Formula; Space group; System; Theory; Surface energy σ [J m-2]
Al3Ni2La(310) surface; Cmcm; no spin; r2SCAN meta-GGA; 1.62